First-principles data

HSE06-D3//r2SCAN+rVV10 gives atomic Cl adsorbed on amorphous SiO2 with 4.1 OH per nm² (coverage 0.69 per nm²) (remark: the same calculation in r2SCAN+rVV10 missed its lab check; one small patch, and a learned potential made the glass; the surface is metastable, as it has a lower form) an adsorption energy (negative if bound) of -0.41 eV and an adsorption energy (against half a free Cl2 molecule) of 0.90 eV.